According to LAK on r2SCAN geometries, an O atom (bonded to 1 In, 2 Ga and 1 Zn at 1.91 to 2.42 Å) in melt-quenched amorphous InGaZnO₄ (quench rate 270 K/ps) (defect-free, quenched sample 7) (remark: such values missed their lab check; a learned potential made the glass) has a ¹⁷O quadrupole coupling constant (C_Q) of -2.50 MHz.